First-principles data

a-InGaZnO$_{4}$ obtained at a quenching rate of 3 K ps⁻¹, In atom (bonded to 5 O; 2.53 Å from the defect) at an O vacancy holding one H (charge +1; as H on metal; the missing O was bonded to 3 In and 1 Zn; nearest metals In at 2.1 Å, In at 2.1 Å, In at 2.5 Å, Zn at 2.7 Å and Ga at 3.1 Å)
functional: HSE06 on r2SCAN geometries
remark: such values missed their lab check, which had only other elements; a learned potential made the glass
quadrupole coupling C_Q of ¹¹⁵In: 223 MHz